Calculated properties

Sc2GaN3 in Immm, (010) surface, 4.5 Å film | DFT-r2SCAN (remark: doubtful: it includes the strain energy of another functional's geometry) | surface energy γ: 1.0 J m⁻²
Al3PAs2 in Cm, substitutional magnesium impurity at the aluminum site (MgAl) (site 2 of 6), 1 in every 18 substituted | DFT-r2SCAN | substitution energy E_sub: 1.1 eV
tetragonal WSi2 in I4/mmm, (110) surface, 15.9 Å film | r²SCAN+SOC | DOS near E_F (about ±0.2 eV): 0.332 states/eV per atom
diamond cubic Si in Fd-3m, (111) surface, 9.5 Å film, hydrogen-capped | HSEsol | calculated direct band gap: 2.480 eV [lab value: bulk Si (Fd-3m): smallest direct gap 3.5 eV (approximate value)]
MgZnO2(11-20) surface in P3m1, film thickness 6.6 Å | DFT-PBE | electron affinity χ: 3.7 eV
Rb2Cs2Se3S3(010) surface in Cm, film thickness 11.9 Å | DFT (LDA) | electron affinity χ: 3.6 eV
GaAlAs2 in Pmc21 | PET-OMAD-S (machine-learned potential) | volume: 23 A^3/atom
Ge7C in P3m1, neutral germanium vacancy (VGe) (site 3 of 7), 32-site supercell | DFT-PBEsol | DOS near E_F (about ±0.4 eV): 0.243 states/eV per atom
orthorhombic MgGeN2 in Pna21, neutral N vacancy (site 2 of 2), 32-atom cell, from the pure elements | DFT (LDA) (remark: doubtful: it includes the strain energy of another functional's geometry) | formation energy: 4.0 eV
Ti2InC in P63/mmc, neutral C vacancy, 32-atom cell | DFT-PBE | DOS near E_F (about ±0.4 eV): 0.495 states/eV per atom
Sn3ZnO4 in Cmmm | DFT-PBEsol | DOS near E_F (about ±0.4 eV): 0.232 states/eV per atom
Cs4HfZrI12 in R-3m, neutral iodine vacancy (VI) (next to 1 Zr), 36-site supercell | DFT-PBEsol | calculated largest spacing between adjacent energy levels near the Fermi level: 1.693 eV | calculated highest occupied to lowest unoccupied eigenvalue gap: 0.000 eV